First-principles data

| formula | space group | system | lab value | method | result |
|---|---|---|---|---|---|
| WV<sub>2</sub> | Fd-3m | - | - | MACE-MPA-0 (machine-learned potential) | cell volume per atom 14.4 Å³ per atom |
| coloradoite (mercury telluride) | - | at 2 GPa | HgTe (F-43m) at ambient pressure: density = 8.2 g/cm³ (300 K); HgTe (zincblende, F-43m) at ambient pressure: a = 6.462 Å (300 K) | r²SCAN | lattice parameter a 6.481 Å; volumetric mass density 8.008 g/cm3; average nearest-neighbor distance 2.806 Å; shortest Te nearest-neighbour distance 2.806 Å; first-shell Te bond distance (max.) 2.806 Å; volumetric change -4.359 % |